First-principles data

formula & space group & system & method & remark & D(E) averaged from about 0.4 eV below to about 0.4 eV above E$_{F}$ [states/eV per atom] \\
\hline
Ru$_{2}$PS$_{2}$Br & P2$_{1}$, monoclinic & +0.75% biaxial strain in the (001) plane & r2SCAN+SOC & doubtful: the average over energy may be far from the value at the Fermi level itself, and can even change the other way & 0.172 \\